r2SCAN+D3(BJ) run on WMoSe4 [C2/m], sheet, 1 layer finished: cleaving energy = 0.4 J/m^2
DFT (PBEsol) run on MgLaGa [P31m], neutral La vacancy, 27-atom cell, from the pure elements finished: formation enthalpy = 3.0 eV